DFT results

1. monoclinic C2F4 (tetrafluoroethylene) [P21/c, #14], (011)-oriented surface: r2SCAN+rVV10 surface energy σ 0.11 J/m²
2. hexagonal ZnNiCa(10-12) slab [P-62m, #189], no spin: r2SCAN meta-GGA (remark: perhaps lowered by a distortion) surface energy σ 0.83 J/m²
3. hexagonal Sr3SbBO3(10-13) slab [P63/mmc, #194]: r2SCAN+rVV10 (remark: may be polar) surface energy σ 1.02 J/m²
4. cubic WMgSrBaO6(111) slab [F-43m, #216]: r2SCAN meta-GGA surface energy σ 1.30 J/m²